{"compound": "SrCaAuP", "space_group": "F-43m", "method": "DFT (PBEsol)", "remark": "doubtful", "direction-averaged optical dielectric constant": 28.42, "directionally averaged long-wavelength refractive index": 5.331}
{"compound": "SrTiO3", "space_group": "P21/m", "system": "+1.5% uniaxial strain along [001]", "observed": "unstrained SrTiO3 (Pm-3m): electronic permittivity = 6.2 (from n squared); unstrained SrTiO3 (cubic, Pm-3m): refractive index = 2.409 (at 589 nm, synthetic)", "method": "HLE16", "direction-averaged optical dielectric constant": 3.218, "directionally averaged long-wavelength refractive index": 1.794}
{"compound": "orthorhombic CsRbHgGeSe4", "space_group": "I222", "method": "DFT (PBEsol)", "direction-averaged optical dielectric constant": 5.999, "directionally averaged long-wavelength refractive index": 2.449}
{"compound": "Hf3TiRh4Bi4", "space_group": "P-43m", "method": "EV93", "remark": "doubtful", "direction-averaged optical dielectric constant": 19.73, "directionally averaged long-wavelength refractive index": 4.442}
{"compound": "triclinic RbLi2BiBr3Cl3", "space_group": "P1", "system": "under biaxial strain of -1% in the (100) plane", "method": "r2SCAN+D3(BJ)", "direction-averaged optical dielectric constant": 2.953, "directionally averaged long-wavelength refractive index": 1.718}
{"compound": "hexagonal KBeSb", "space_group": "P63/mmc", "method": "DFT (PBEsol)", "remark": "doubtful", "direction-averaged optical dielectric constant": 7.976, "directionally averaged long-wavelength refractive index": 2.824}
{"compound": "orthorhombic LaInO3", "space_group": "Pnma", "system": "-0.75% uniaxial strain along [100]", "method": "r2SCAN+D4", "direction-averaged optical dielectric constant": 4.475, "directionally averaged long-wavelength refractive index": 2.115}
{"compound": "tetragonal CaCdZn2Te4", "space_group": "P-4m2", "method": "DFT (PBEsol)", "remark": "doubtful", "direction-averaged optical dielectric constant": 7.662, "directionally averaged long-wavelength refractive index": 2.768}
{"compound": "cubic CuBC4N4", "space_group": "P-43m", "method": "BLYP+U", "direction-averaged optical dielectric constant": 2.807, "directionally averaged long-wavelength refractive index": 1.675, "optical birefringence (extraordinary minus ordinary)": 0.000}
{"compound": "Li2RbPSe4", "space_group": "I-42m", "method": "r2SCAN meta-GGA", "direction-averaged optical dielectric constant": 4.401, "directionally averaged long-wavelength refractive index": 2.098}
{"compound": "orthorhombic SrCa3Te2S2", "space_group": "Cmmm", "method": "r2SCAN+D3(BJ)-ATM", "direction-averaged optical dielectric constant": 5.209, "directionally averaged long-wavelength refractive index": 2.282}
{"compound": "wurtzite BeO", "space_group": "P63mc", "system": "+2% uniaxial strain along [1-100], other dimensions held", "observed": "unstrained BeO (P63mc): electronic permittivity = 3 (optical dielectric constant); unstrained BeO (hexagonal, P63mc): refractive index = 1.72 (at 589 nm)", "method": "DFT-LDA", "direction-averaged optical dielectric constant": 3.120, "directionally averaged long-wavelength refractive index": 1.766}